Formula & Case & Method & Remark & Isotropic ²⁹Si hyperfine coupling a [MHz] & Axial ²⁹Si hyperfine coupling b (A∥ = a + 2b) [MHz] \\
\hline
c-Si & interstitial Y (Y_i), charge 0, spin 3/2, about Td symmetry, nucleus: Si with 4 Si at 2.30 to 2.35 Å, 4.86 Å from the atom with the most spin, mean of 4 alike & HSE06 & the ground state is unsure; probably depends on the cell's size; the isotropic part lacks core polarization & -6.41 & 0.15 \\